{"formula": "CHNH adsorbed on Al/Cu-terminated θ-CuAl2(101)", "xc": "rev-vdW-DF2", "N-H bond length within the adsorbate [Å]": 1.03}